RPBE//rev-vdW-DF2 gives AlHF2(a) → AlF2(a) + H(a) on CoAl(110)-Al/Co (remark: this method puts whole depositions too far uphill) a reaction energy E_rxn, non-interacting separate adsorbates of -0.05 eV.
PBEsol on HSE06 geometries gives the point defect W_Hf in monoclinic hafnium dioxide (charge -1, spin 3/2, about C1 symmetry, nucleus: Hf with 7 O at 2.04 to 2.24 Å, 3.15 Å from the atom with the most spin) a spin density integrated over the atom's Voronoi cell of 0.018 electrons.